{"formula": "V_O near the a-Al₂O₃/a-InGaZn₄O₇ interface", "case": "a-Al₂O₃ side, 0.7 Å from interface 1, local coordination 2 Al + 1 Zn", "xc": "r2SCAN", "remark": "one site in one model; shallow levels aren't counted; includes a wider rearrangement of the stack; a lower structure may be missing", "stable charge across the gap of amorphous InGaZn4O7 [e]": 2}
{"formula": "V_O near the a-HfO₂/a-InGaZn₄O₇ interface", "case": "interface 2, depth 1.8 Å into a-HfO₂, 3 hafnium neighbors", "xc": "HSE06", "remark": "one site in one model; shallow levels aren't counted; the defect moves or rebonds away from this site; a lower structure may be missing", "stable charge across the gap of amorphous InGaZn4O7 [e]": 2}